DFT results

r2SCAN+D3(BJ) gives P(Sb) (site 5 of 5) in monoclinic As3 Ga7 In1 Sb5 (Pm) (1 in 10) a calculated electronic gap between occupied and empty levels of 0.000 eV.

PET-OMAD-S (machine-learned potential) predicts that Hᵢ× in hexagonal P1 Pd1 Sr1 (P-6m2) (24-atom cell, from the pure elements) has an energy of formation of 0.11 eV.

DFT (r2SCAN) gives Fe(Be) (next to 10 Be, 1 Ni and 3 Zn) in rhombohedral Be6 Ni1 Zn1 (R-3m) (1 in 24) a substitutional energy of 0.39 eV.

r2SCAN+D3(BJ)-ATM gives orthorhombic N1 W1 (Cmcm) a near-Fermi-level density of states (DOS, window half-width ≈ 0.4 eV) of 0.300 states/eV per atom.

rev-vdW-DF2 predicts that rhombohedral Ir1 Pd2 Sn4 (R-3m) (remark: doubtful: it includes the strain energy of another functional's geometry) has a formation energy from the elements of -0.19 eV/atom.

PET-OMat-S (machine-learned potential) predicts that the (0 1 0) face of orthorhombic Ca6 Ga1 Zn5 (Cmmm) (22.9 Å film) has a surface energy of 0.55 J/m².

HISS predicts that the (11-20) face of trigonal Ag1 Al3 Cu4 (P3m1) (4.1 Å film) has a WF of 4.39 eV.

r2SCAN+SOC gives orthorhombic Ir2 Si1 Zr1 (Cmcm) a near-Fermi-level density of states (DOS, window half-width ≈ 0.2 eV) of 0.567 states/eV per atom.